First-principles data

According to r2SCAN, MgPb2Sn2S5 (space group Imm2) (remark: doubtful: the gap is so narrow that the bands may be inverted) has a direction-averaged hole mass m_h (harmonic mean) of 0.240 m_e.

At the r2SCAN level, IrAsS (space group P2_13, #198) (keeping the IrSbS lattice) shows a static relative permittivity of 18.7.

According to HSE06, Cd2ZnMg2O5 (space group Imm2, #44) has a formation energy per atom of -1.77 eV per atom.

According to r2SCAN+SOC, CuAuTiMg (space group F-43m, #216) has a mean atomic volume of 15.7 Å3/atom.

According to evGW0@r2SCAN, CdScCsI6 (space group P312, #149) has a calculated E_g (direct) of 4.784 eV.

At the M06 level, ZrBiCuS4 (space group Imma, #74) (under an applied pressure of 2 GPa) shows a calculated E_g (direct) of 1.735 eV.

According to HSE06, ordered Cs0.75Rb0.25Br (space group Cmmm, #65) (ε_[001] = +1%, uniaxial) has a calculated E_g of 5.42 eV.

According to LDA, Mn3Mg3Se4Te2 (space group P3m1, #156) (remark: not the ground state; doubtful: the gap is so narrow that the bands may be inverted) has a direction-averaged hole mass m_h (harmonic mean) of 0.233 m_e.

According to SevenNet-l3i5 (machine-learned potential), BiZn2S (space group R-3m, #166) has a minimum optical phonon frequency ω_min at the Γ point (imaginary modes negative) of -40.73 cm^-1.

According to r2SCAN, Mo4TaCN4 (space group P3m1, #156) has an a of 2.893 Å, a c lattice constant of 14.17 Å, a density of 10.23 g cm⁻³ and a nearest-neighbor distance averaged over all atoms of 2.185 Å.

At the r2SCAN+rVV10 level, SnPd3 (space group Pmmn, #59) shows a formation energy per atom of -0.52 eV per atom.

At the HSE06 level, Ag2Na4Rb2S3O (space group Pm, #6) (remark: doubtful) shows a direction-averaged hole mass m_h (harmonic mean) of 2.744 m_e.